DFT results

Task: estimate the SCAN result for a neutral Bi monovacancy in KBi$_{2}$ in Fd-3m (bismuth-rich, 24 atoms/cell) (remark: doubtful: it includes the strain energy of another functional's geometry).
Answer: defect formation enthalpy ΔH$_{f}$ 1.03 eV

Q: What does LDA give for In$_{4}$Al$_{2}$B$_{2}$SbAs$_{7}$ in Amm2 (remark: doubtful: the gap is so narrow that the bands may be inverted)?
A: The harmonic average of the effective mass of holes over crystal directions is 0.068 m0.

Task: estimate the PBE result for AgIn in P-6m2.
Answer: density of states within about 0.2 eV of the Fermi energy 0.282 states/eV per atom and mean Fermi velocity ⟨v$_{F}$⟩ 11.29 10⁵ m/s

Task: estimate the optB88-vdW result for the TiSi2-type titanium digermanide(001) surface (13.1 Å thick).
Answer: density of states within about 0.2 eV of the Fermi energy 0.717 states/eV per atom

Task: estimate the PET-OMat-S+D3(BJ) (machine-learned potential) result for a neutral N monovacancy (next to 1 Ge and 2 Si) in Ge$_{3}$Si$_{3}$N$_{8}$ in R3 (pure-element reservoirs, 28-atom supercell).
Answer: defect formation enthalpy ΔH$_{f}$ 3.87 eV

Task: estimate the PBEsol result for a neutral Mg monovacancy (site 2 of 2) in MgZn$_{2}$O$_{3}$ in P3m1 (cell size N$_{atoms}$ = 36) (remark: doubtful: the moment doesn't fit the electron count, so bands are partly filled on this k-mesh).
Answer: cell spin magnetic moment 1.84 Bohr magnetons and maximum atom-resolved spin moment 0.311 Bohr magnetons

Q: What does PBEsol give for the MnCo(11-20) surface in P-6m2 (6.1 Å thick) (remark: doubtful)?
A: The density of states within about 0.2 eV of the Fermi energy is 1.997 states/eV per atom.

Task: estimate the MACE-MPA-0 (machine-learned potential) result for the CdZnS$_{2}$(11-20) surface in P3m1 (7.9 Å thick).
Answer: surface energy σ 0.28 J/m2

Q: What does PBEsol give for a neutral Sc monovacancy in ScTiN$_{2}$ in R-3m (pure-element reservoirs, 28-atom supercell)?
A: The defect formation enthalpy ΔH$_{f}$ is 4.73 eV.

Q: What does PW91 give for TiRuNiGa in P4mm?
A: The density of states within about 0.2 eV of the Fermi energy is 0.391 states/eV per atom.

Task: estimate the LDA result for a (0001) film of TaMo4 (about 14 Å thick ({111} on the underlying cubic axes), with Re for the outermost Mo).
Answer: computed energy band gap 0.00 eV

Q: What does MACE-MPA-0 (machine-learned potential) give for IrNiGe$_{2}$ in Pmn2$_{1}$?
A: The bulk modulus B$_{0}$ is 150 GPa.

Task: estimate the r2SCAN result for PdAu2Cu3Sn6 in R3.
Answer: mean atomic volume 20.4 Å³ per atom

Task: estimate the rev-vdW-DF2 result for a neutral Bi monovacancy (4-fold site) in Lu$_{2}$IrAgBi$_{2}$ in R3m (cell size N$_{atoms}$ = 24).
Answer: density of states within about 0.4 eV of the Fermi energy 0.287 states/eV per atom

Q: What does LDA give for a Ni atom occupying a Li lattice site (6-fold site) in lithium nitride in P6/mmm (site fraction 1/24) (remark: doubtful: it includes the strain energy of another functional's geometry)?
A: The substitution energy is 1.72 eV.

Task: estimate the r2SCAN+rVV10 result for a sheet of Mo2SSe3 in Cm (3 layers) (remark: doubtful).
Answer: ionisation energy 4.81 eV

Q: What does PBE give for the anti-CdI2-type dititanium oxide(10-10) surface (5.2 Å thick)?
A: The ⟨d$_{NN}$⟩ is 2.027 angstrom, the film thickness measured between the outermost atomic centers is 3.738 angstrom and the shortest interatomic distance d$_{min}$ is 1.981 angstrom.

Q: What does PBE give for MoRu in Pm-3m?
A: The unit cell dimension a is 3.111 angstrom, the density is 10.87 g/cm3, the ⟨d$_{NN}$⟩ is 2.694 angstrom and the shortest interatomic distance d$_{min}$ is 2.694 angstrom.

Q: What does revPBE give for molybdenum phosphide in P6$_{3}$/mmc?
A: The density of states within about 0.4 eV of the Fermi energy is 0.412 states/eV per atom.

Task: estimate the WC result for a Zn atom occupying a Cu lattice site in Nb$_{2}$CuAl in Pmmm (doped with 25% zinc and biaxially strained by +1% in the (001) plane (tetragonal {100})).
Answer: density of states within about 0.4 eV of the Fermi energy 0.613 states/eV per atom

Q: What does PBE give for a (110)-oriented slab of MnNi$_{2}$Si (about 8 Å thick, with beryllium in place of the outermost manganese)?
A: The E$_{vac}$ − E$_{F}$ is 5.01 eV.

Task: estimate the PBEsol result for a Ga atom occupying an Al lattice site in Sc$_{2}$InAlN$_{4}$ in Pmm2 (site fraction 1/4).
Answer: substitution energy 1.91 eV

Q: What does MACE-MPA-0 (machine-learned potential) give for IrNi$_{2}$CuPtAl$_{5}$ in Cm?
A: The modulus of rigidity (Hill average) is 64.25 GPa, the isotropic Young's modulus in the Voigt–Reuss–Hill (VRH) scheme is 167.2 GPa, the Γ-point frequency of the computational cell's topmost phonon branch is 348.3 cm⁻¹, the IrNi$_{2}$Cu$_{2}$Al$_{5}$–IrNi$_{2}$Pt$_{2}$Al$_{5}$ mixing energy (Cm endmembers as reference) is 9.327 meV per atom, the ν$_{H}$ is 0.301 and the speed of sound (longitudinal, polycrystalline) is 5.282 km/s.

Task: estimate the WC result for CdMnSe2 in Cm.
Answer: maximum atom-resolved spin moment 4.546 Bohr magnetons

Q: What does PBE give for the (110) facet of tetrataenite (NiFe) (7.0 Å thick) (remark: doubtful: it includes the strain energy of another functional's geometry)?
A: The surface energy σ is 2.63 J/m2.

Task: estimate the r2SCAN result for the potassium aluminum molybdate(10-10) surface in P-3m1 (9.7 Å thick).
Answer: ⟨d$_{NN}$⟩ 1.809 angstrom, film thickness measured between the outermost atomic centers 11.19 angstrom and shortest interatomic distance d$_{min}$ 1.673 angstrom

Task: estimate the revTPSS result for Ni$_{2}$Al$_{3}$In$_{3}$ in P2/m.
Answer: density of states within about 0.4 eV of the Fermi energy 0.394 states/eV per atom

Q: What does PET-OMat-S+D3(BJ) (machine-learned potential) give for Cd4HgSe5 in Imm2?
A: The mean atomic volume is 28.9 Å³ per atom.

Task: estimate the SCAN result for a two-dimensional crystal of Bi$_{3}$SbTe$_{6}$.
Answer: electron affinity χ 4.38 eV

Q: What does LAK give for the (11-20) surface of LaYO3 in P3m1 (7.6 Å film)?
A: The electron affinity χ is 1.19 eV.

Q: What does PBE give for the (111) surface of L12 AuCu3 in Pm-3m (6.5 Å film)?
A: The E$_{vac}$ − E$_{F}$ is 4.85 eV.

Task: estimate the r2SCAN+rVV10 result for the (100) surface of TiAl in P4/nmm (7.0 Å film).
Answer: density of states within about 0.2 eV of the Fermi energy 0.830 states/eV per atom